| Crystal | Case | Method | O-Zr bond length (min) [Å] | Longest O-Zr bond distance [Å] | O(surface)-Sn(adsorbate) bond distance [Å] |
|---|---|---|---|---|---|
| clean (-111)-oriented monoclinic ZrO2 surface | surface O atom (bonded to 2 Zr, and to Sn of the adsorbate; 0.1 Å above the adsorbate-free surface's top heavy atom) beside intact adsorbed Sn(NMe2)4, θ = 0.75 nm⁻² | r²SCAN+rVV10 | 2.06 | 2.17 | 2.24 |